Calculated properties

methylated amorphous SiO2 as a model for SiOCH, with 2.8 Si–CH3 nm⁻² and 1.4 OH nm⁻², reaction tBuCOOH → O2CtBu* + H* (by O-H scission, opening one of the surface's Si-O bonds; tBuCOOH = pivalic acid), 1.45 nm² periodic slab, gas held at 10 Pa by transition-state theory on ωB97M-V//r2SCAN+rVV10 (remark: r2SCAN+rVV10 missed its lab check on sticking probabilities; one patch of a glass that a learned potential made; the slab may have a lower form; with estimated vibrations) => log10 of the first-order rate constant for reaction of the adsorbed species, in s⁻¹, at 250 °C 0.8
amorphous Si3N4 with surface densities of 4.3 NH2 and 4.3 NH per nm², reaction N-H* + HfCl4 → N-HfCl3* + HCl at a full inhibitor layer of 1,2-ethanedithiol (bound by ethanedithiol + NH2* → C2H5S2* + NH3; 3.4 per nm²), 1.16 nm² periodic slab, gas held at 10 Pa by transition-state theory on rev-vdW-DF2//r2SCAN+rVV10 (remark: not checked against measurements; from a constrained structure, not a true saddle; its edge-sharing tetrahedra may be unusually reactive; one patch of a glass that a learned potential made; the reference layer relaxed to a lower form; the slab has a lower form; with estimated vibrations) => log10 of the first-order rate constant for reaction of the adsorbed species, in s⁻¹, at 250 °C -6.1